First-principles data

Formula  Case  Method  Remark  Result
aqueous cleavage of the B-N bond of B(OH)2-NHB(NH2)2 (a cluster model of boron nitride) by OH⁻  extra explicit waters: 3, etchant: 1 M, mechanism: associative  ωB97M-V/SMD//B3LYP-D4  this method missed its lab check  Gibbs energy of the product complex relative to the separated reactants (25 °C) -21.0 kJ/mol
elemental silicon  N_i defect, charge -1, C2 symmetry, local vibrational mode: the 2nd highest of 2  DFT (r2SCAN)  -  share of the mode's kinetic energy (on a Si 1.64 Å from the defect's N, the higher in share of 2 such) 0.40; share of the mode's kinetic energy (on a Si 1.64 Å from the defect's N, the lower in share of 2 such) 0.40; share of the mode's kinetic energy (on the defect's N) 0.18
gas-phase dissociative ionization e⁻ + Ir(OMe)3 → Ir(OMe)2⁺ + OCH3 + 2 e⁻  -  r2SCAN-D4//ωB97X-D3(BJ)  not checked against measurements  thermochemical threshold energy at 0 K 10.05 eV
amorphous Ta2O5 surface with an OH density of 4.7 nm⁻²  reaction C5H13O3Si* + H2O → C5H14O3Si + OH* at a full inhibitor layer of trimethoxy(propyl)silane (bound by Si(nPr)(OMe)3 + H* → SiC5H13O2* + CH4O; 1.6 per nm²), supercell area of 1.27 nm²  optB88-vdW//r2SCAN+rVV10  r2SCAN+rVV10 missed its lab check on layers' densities and losses; one patch of a glass that a learned potential made; the slab has a lower form  activation barrier (from the adsorbed state) 1.10 eV; transition-state energy (relative to the separated reactants) 0.56 eV; reaction energy (from the separated reactants to the adsorbed products) -0.01 eV; reaction energy (from the separated reactants to the separated products) 1.70 eV; desorption energy of the gaseous product 1.71 eV
monoclinic zirconium oxide  Pd_i defect  DD-RSH-CAM  a lower state may be missing; less sure for a partly filled d or f shell; the carriers may be the host's own; a charge may not be stable; this method missed its lab check  transition level above valence band (+4/+2) 0.88 eV; transition level below conduction band (+4/+2) 5.40 eV
CH2ICHO* dissociation to CH2ICH* + O* at the (0001) surface of ruthenium  -  RPBE//rev-vdW-DF2  not checked against measurements  reaction energy (each species adsorbed separately) -0.95 eV
gaseous TiMe  name: methyltitanium  ωB97M-V without VV10//ωB97X-D3(BJ)  -  dipole moment 2.13 D
hexagonal lanthanum(III) oxide  Va_O defect, O site, CN = 4 (La), d_avg = 2.39 Å, M = 0 μB (q = +2), 1 μB (q = +1), metastable at q = +1  DD-r2SCAN  the host also self-traps holes; such values missed their lab check  vertical emission energy if radiative (hole capture at charge +1) 3.07 eV; vertical photoionization energy (hole release from charge +2) 5.34 eV